First-principles data

With PBEsol, we obtain for PtNiGe in P6_3/mmc a formation energy of -0.3 eV/atom.
Calculations on Ba2PbWO6 in I4/m with r²SCAN (remark: doubtful: it includes the strain energy of another functional's geometry) yield a formation energy of -2.5 eV/atom.
With PBEsol, we obtain for AgLi2N in P4/mmm a formation energy of -0.1 eV/atom.
With PET-OMAD-S (machine-learned potential), we obtain for ScInN2 in C2/m a formation energy of -0.9 eV/atom.